When Na2SeO4 (space group Cmcm) is calculated with r²SCAN, the energy spacing of the two uppermost valence bands is 0.19 eV.

We ran r²SCAN on K2Ag2GeS4 (space group Fddd) and found that its energy spacing of the two uppermost valence bands is 0.13 eV.

When Na2Sn3Br8 (space group C2/m) is calculated with r²SCAN+rVV10, the energy spacing of the two uppermost valence bands is 0.17 eV.

When RbSbS2 (space group P-1) is calculated with r²SCAN+rVV10, the energy spacing of the two uppermost valence bands is 0.02 eV.

When C22H18Br4O4 (space group C2/m) is calculated with r²SCAN+rVV10, the energy spacing of the two uppermost valence bands is 1.03 eV.

We ran r²SCAN on HfZr2Pd4Sb4 (space group I-42m) and found that its energy spacing of the two uppermost valence bands is 0.00 eV.

When KBBr3 (space group P21/c) is calculated with r²SCAN+rVV10, the energy spacing of the two uppermost valence bands is 0.00 eV.

We ran r²SCAN on double perovskite Ba2DySbO6 and found that its energy spacing of the two uppermost valence bands is 0.00 eV.

We ran r²SCAN on KNd2NbO6 (space group C2/m) and found that its energy spacing of the two uppermost valence bands is 0.07 eV.

When K2AuAt (space group P21/m) is calculated with r²SCAN+rVV10, the energy spacing of the two uppermost valence bands is 1.38 eV.

We ran r²SCAN+rVV10 on Rb2Ag2ZrSe2S2 (space group C2) and found that its energy spacing of the two uppermost valence bands is 0.14 eV.

We ran r²SCAN on AgSc(CO3)2 (space group C2/c) and found that its energy spacing of the two uppermost valence bands is 0.00 eV.

We ran r²SCAN on BaCd(SO4)2 (space group C2/m) and found that its energy spacing of the two uppermost valence bands is 0.04 eV.

We ran r²SCAN on Li2MgZnF6 (space group R3) and found that its energy spacing of the two uppermost valence bands is 0.00 eV.

When C20H26N4O6 (space group P-1) is calculated with r²SCAN+rVV10, the energy spacing of the two uppermost valence bands is 0.00 eV.

We ran r²SCAN+rVV10 on K3Ac2BiSe6 (space group C2/m) and found that its energy spacing of the two uppermost valence bands is 0.01 eV.

We ran r²SCAN on NaI3O8 (space group P-4) and found that its energy spacing of the two uppermost valence bands is 0.00 eV.

When C26H28N6 (space group P-1) is calculated with r²SCAN+rVV10, the energy spacing of the two uppermost valence bands is 0.03 eV.

We ran r²SCAN on oxovanadium(V) phosphate (VO(PO4)) (space group P21/c) and found that its energy spacing of the two uppermost valence bands is 0.00 eV.

When C10H8I2N2Pd (space group C2/c) is calculated with r²SCAN+rVV10, the energy spacing of the two uppermost valence bands is 0.06 eV.

We ran r²SCAN on CaAgAlF6 (space group P-31c) and found that its energy spacing of the two uppermost valence bands is 0.00 eV.

When CaBi2(O2)(PO4)2 (space group Fdd2) is calculated with r²SCAN, the energy spacing of the two uppermost valence bands is 0.13 eV.

We ran r²SCAN on ZnZr(SO4)3 (space group R3c) and found that its energy spacing of the two uppermost valence bands is 0.00 eV.

When C20H24N4O8 (space group P-1) is calculated with r²SCAN+rVV10, the energy spacing of the two uppermost valence bands is 0.24 eV.